First-principles data

At the DFT-r2SCAN level, an O atom (bonded to 3 In; 3.73 Å from the defect) at interstitial H (charge +1; as a hydroxyl; nearest metals In at 2.3 Å, In at 2.5 Å, In at 2.8 Å, In at 2.8 Å and In at 2.8 Å) in amorphous InGaO_x (In/Ga = 2/1) (remark: not checked against measurements; a learned potential made the glass; without the cell's charged background, about 0.2 eV higher per unit of positive charge; with the core hole its sign may differ) shows an initial-state contribution to the O 1s binding energy shift from the average over O atoms in the defect-free film of -0.47 eV and a defect-induced initial-state shift in the O 1s binding energy of the same atom of -0.05 eV.
According to DFT-r2SCAN, an O atom (bonded to 2 In and 1 Zn; 3.06 Å from the defect) at an O vacancy with one H 3.4 Å away (charge -1; as H on metal; the missing O was bonded to 3 In and 1 Zn; the metals nearest to the vacant site are Ga at 1.6 Å, In at 1.7 Å, In at 2.4 Å, Zn at 3.0 Å and In at 3.6 Å) in amorphous 2:1:1 indium-gallium-zinc oxide (remark: not checked against measurements; a learned potential made the glass; metals trap two of the electrons, and in HSE06 such forms are almost never as stable as charge +1; without the cell's charged background, about 0.2 eV higher per unit of positive charge; with the core hole its sign may differ) has an initial-state contribution to the O 1s binding energy shift from the average over O atoms in the defect-free film of -0.91 eV and a defect-induced initial-state shift in the O 1s binding energy of the same atom of -0.57 eV.
According to DFT-r2SCAN, an O atom (bonded to 4 In; 3.35 Å from the defect) at an O vacancy (charge +2; the missing O was bonded to 2 In and 1 Ga; nearest metals Ga at 2.1 Å, In at 2.5 Å, In at 2.7 Å, In at 3.1 Å and In at 3.2 Å) in amorphous InGaO_x (In/Ga = 3/1) (remark: not checked against measurements; a learned potential made the glass; without the cell's charged background, about 0.2 eV higher per unit of positive charge; with the core hole its sign may differ) has an initial-state contribution to the O 1s binding energy shift from the average over O atoms in the defect-free film of 0.19 eV and a defect-induced initial-state shift in the O 1s binding energy of the same atom of -0.05 eV.
At the DFT-r2SCAN level, an O atom (bonded to 3 In and 1 Zn; 2.90 Å from the defect) at interstitial H (charge -1; as a hydroxyl; nearest metals Zn at 2.2 Å, In at 2.4 Å, Zn at 2.4 Å, Zn at 2.7 Å and Zn at 3.0 Å) in amorphous 1:1:2 indium-gallium-zinc oxide (remark: not checked against measurements; a learned potential made the glass; it may ionize in a larger cell; metals trap two of the electrons, and in HSE06 such forms are almost never as stable as charge +1; without the cell's charged background, about 0.2 eV higher per unit of positive charge; with the core hole its sign may differ) shows an initial-state contribution to the O 1s binding energy shift from the average over O atoms in the defect-free film of -0.28 eV and a defect-induced initial-state shift in the O 1s binding energy of the same atom of -0.03 eV.
According to DFT-r2SCAN, an O atom (bonded to 1 In and 3 Zn; 3.32 Å from the defect) at interstitial H (charge +1; as a hydroxyl; nearest metals Ga at 2.5 Å, In at 2.5 Å, Ga at 2.8 Å, Zn at 2.9 Å and In at 2.9 Å) in amorphous 2:1:3 indium-gallium-zinc oxide (remark: not checked against measurements; a learned potential made the glass; without the cell's charged background, about 0.2 eV higher per unit of positive charge; with the core hole its sign may differ) has an initial-state contribution to the O 1s binding energy shift from the average over O atoms in the defect-free film of 0.23 eV and a defect-induced initial-state shift in the O 1s binding energy of the same atom of 0.15 eV.
At the DFT-r2SCAN level, an O atom (bonded to 2 In and 2 Ga; to 1 In and 2 Ga without the defect; 2.43 Å from the defect) at an O vacancy holding one H (charge +1; as H on metal; the missing O was bonded to 3 Ga; nearest metals Ga at 1.7 Å, Ga at 1.9 Å, Ga at 2.2 Å, In at 3.2 Å and Ga at 3.7 Å) in amorphous InGaO_x (In/Ga = 1/2) (remark: not checked against measurements; a learned potential made the glass; includes a lasting rearrangement of the glass; without the cell's charged background, about 0.2 eV higher per unit of positive charge; with the core hole its sign may differ) shows an initial-state contribution to the O 1s binding energy shift from the average over O atoms in the defect-free film of 0.49 eV and a defect-induced initial-state shift in the O 1s binding energy of the same atom of 0.32 eV.
According to DFT-r2SCAN, an O atom (bonded to 1 Ga and 2 Zn; to 1 In, 1 Ga and 2 Zn without the defect; 2.73 Å from the defect) at an O vacancy with one H 2.2 Å away (charge -1; as H on metal; the missing O was bonded to 3 Ga; the metals nearest to the vacant site are Ga at 1.6 Å, Ga at 1.6 Å, Ga at 2.5 Å, Ga at 3.2 Å and Ga at 3.3 Å) in amorphous 1:3:2 indium-gallium-zinc oxide (remark: not checked against measurements; a learned potential made the glass; metals trap two of the electrons, and in HSE06 such forms are almost never as stable as charge +1; without the cell's charged background, about 0.2 eV higher per unit of positive charge; with the core hole its sign may differ) has an initial-state contribution to the O 1s binding energy shift from the average over O atoms in the defect-free film of 0.10 eV and a defect-induced initial-state shift in the O 1s binding energy of the same atom of -0.39 eV.
According to DFT-r2SCAN, an O atom (neighbours Ga at 1.79 Å (which has 4 O), In at 2.01 Å (5 O), Zn at 2.03 Å (5 O); 2.15 Å from the defect) at an O vacancy holding one H (charge +1; as H on metal; the missing O was bonded to 2 In and 2 Ga; nearest metals In at 2.1 Å, Ga at 2.2 Å, Ga at 2.4 Å, In at 2.5 Å and Zn at 2.9 Å) in amorphous In-Ga-Zn oxide (In:Ga:Zn = 2:3:1) (remark: not checked against measurements; a learned potential made the glass; without the cell's charged background, about 0.2 eV higher per unit of positive charge; with the core hole its sign may differ) has an initial-state contribution to the O 1s binding energy shift from the average over O atoms in the defect-free film of -0.39 eV and a defect-induced initial-state shift in the O 1s binding energy of the same atom of -0.35 eV.
According to DFT-r2SCAN, an O atom (bonded to 1 In and 3 Zn; 3.40 Å from the defect) at an O vacancy (charge 0; the missing O was bonded to 2 In and 2 Zn; nearest metals In at 1.5 Å, Zn at 1.9 Å, Zn at 2.4 Å, In at 2.5 Å and Zn at 2.9 Å) in amorphous InZnO_x (In/Zn = 1/2) (remark: not checked against measurements; a learned potential made the glass; includes a lasting rearrangement of the glass; with the core hole its sign may differ) has an initial-state contribution to the O 1s binding energy shift from the average over O atoms in the defect-free film of 0.04 eV and a defect-induced initial-state shift in the O 1s binding energy of the same atom of 0.12 eV.
At the DFT-r2SCAN level, an O atom (bonded to 4 In; 2.82 Å from the defect) at an O vacancy with two H 2.1 and 4.1 Å away (charge +2; as one H on metal and a hydroxyl; the missing O was bonded to 1 In and 2 Ga; the metals nearest to the vacant site are Ga at 2.4 Å, In at 2.5 Å, Ga at 2.6 Å, In at 3.2 Å and In at 3.3 Å) in amorphous 3:2:1 indium-gallium-zinc oxide (remark: not checked against measurements; a learned potential made the glass; without the cell's charged background, about 0.2 eV higher per unit of positive charge; with the core hole its sign may differ) shows an initial-state contribution to the O 1s binding energy shift from the average over O atoms in the defect-free film of 0.77 eV and a defect-induced initial-state shift in the O 1s binding energy of the same atom of 0.30 eV.
At the DFT-r2SCAN level, an O atom (bonded to 4 In; 3.53 Å from the defect) at an O vacancy holding one H (charge +1; as H on metal; the missing O was bonded to 3 In; nearest metals In at 2.1 Å, In at 2.3 Å, In at 2.4 Å, Zn at 3.1 Å and In at 3.8 Å) in amorphous InZnO_x (In/Zn = 5/1) (remark: not checked against measurements; a learned potential made the glass; without the cell's charged background, about 0.2 eV higher per unit of positive charge; with the core hole its sign may differ) shows an initial-state contribution to the O 1s binding energy shift from the average over O atoms in the defect-free film of 0.23 eV and a defect-induced initial-state shift in the O 1s binding energy of the same atom of 0.20 eV.
At the DFT-r2SCAN level, an O atom (bonded to 4 In; 2.75 Å from the defect) at an O vacancy (charge 0; the missing O was bonded to 4 In; nearest metals In at 1.6 Å, In at 1.9 Å, In at 2.0 Å, In at 2.7 Å and In at 3.6 Å) in amorphous In-Ga-Zn oxide (In:Ga:Zn = 4:1:1) (remark: not checked against measurements; a learned potential made the glass; with the core hole its sign may differ) shows an initial-state contribution to the O 1s binding energy shift from the average over O atoms in the defect-free film of 0.21 eV and a defect-induced initial-state shift in the O 1s binding energy of the same atom of 0.02 eV.
According to DFT-r2SCAN, an O atom (bonded to 2 Ga; 3.75 Å from the defect) at an O vacancy (charge 0; the missing O was bonded to 3 Ga; nearest metals Ga at 1.4 Å, Ga at 1.7 Å, Ga at 2.3 Å, Ga at 3.3 Å and Ga at 3.4 Å) in amorphous Ga2O3 (remark: not checked against measurements; a learned potential made the glass; includes a lasting rearrangement of the glass; with the core hole its sign may differ) has an initial-state contribution to the O 1s binding energy shift from the average over O atoms in the defect-free film of -0.97 eV and a defect-induced initial-state shift in the O 1s binding energy of the same atom of 0.11 eV.
According to DFT-r2SCAN, an O atom (bonded to 3 Ga; 2.80 Å from the defect) at an O vacancy with one H 2.9 Å away (charge -1; as H on metal; the missing O was bonded to 3 Ga; the metals nearest to the vacant site are Ga at 1.5 Å, Ga at 1.6 Å, Ga at 2.1 Å, Ga at 3.1 Å and Ga at 3.5 Å) in amorphous Ga-Zn oxide (Ga:Zn = 5:1) (remark: not checked against measurements; a learned potential made the glass; metals trap two of the electrons; without the cell's charged background, about 0.2 eV higher per unit of positive charge; with the core hole its sign may differ) has an initial-state contribution to the O 1s binding energy shift from the average over O atoms in the defect-free film of 0.23 eV and a defect-induced initial-state shift in the O 1s binding energy of the same atom of -0.11 eV.
According to DFT-r2SCAN, an O atom (neighbours Zn at 1.91 Å (which has 4 O), Zn at 1.99 Å (4 O), In at 2.09 Å (5 O), Zn at 2.13 Å (6 O); 3.18 Å from the defect) at an O vacancy holding one H (charge +1; as H on metal; the missing O was bonded to 1 In and 3 Zn; nearest metals Zn at 2.0 Å, In at 2.2 Å, Zn at 2.3 Å, In at 3.0 Å and Zn at 3.1 Å) in amorphous InZnO_x (In/Zn = 1/1) (remark: not checked against measurements; a learned potential made the glass; includes a lasting rearrangement of the glass; without the cell's charged background, about 0.2 eV higher per unit of positive charge; with the core hole its sign may differ) has an initial-state contribution to the O 1s binding energy shift from the average over O atoms in the defect-free film of 0.00 eV and a defect-induced initial-state shift in the O 1s binding energy of the same atom of 0.29 eV.
According to DFT-r2SCAN, an O atom (bonded to 3 In; 2.38 Å from the defect) at an O vacancy with one H 2.3 Å away (charge -1; as H on metal; the missing O was bonded to 3 In; the metals nearest to the vacant site are In at 1.5 Å, In at 1.9 Å, In at 2.3 Å, In at 3.1 Å and In at 3.5 Å) in amorphous 10:1:1 indium-gallium-zinc oxide (remark: not checked against measurements; a learned potential made the glass; it may ionize in a larger cell; metals trap two of the electrons, and in HSE06 such forms are almost never as stable as charge +1; without the cell's charged background, about 0.2 eV higher per unit of positive charge; with the core hole its sign may differ) has an initial-state contribution to the O 1s binding energy shift from the average over O atoms in the defect-free film of -0.04 eV and a defect-induced initial-state shift in the O 1s binding energy of the same atom of -0.30 eV.